First-principles data

Calculations on Ba on Te's site in alpha-TeO2 (P41212) with DFT-HSE06 yield a closest barium–oxygen distance, charge state 0 of 2.51 angstrom, a barium displacement from the lattice site in the 0 charge state of 0.65 angstrom, a closest barium–oxygen distance, charge state -2 of 2.54 angstrom and a barium displacement from the lattice site in the -2 charge state of 0.64 angstrom.